First-principles data

CdZnTe2 (space group Pmn21), (100) slab, 4.5-Å-thick slab by BLYP+D3(BJ) => valence band maximum below the vacuum level 5.2 eV
Hf3S4Se2 (space group C2/m), ultrathin sheet, 1 monolayer by PBE+D3(BJ) => CBM depth below vacuum 5.0 eV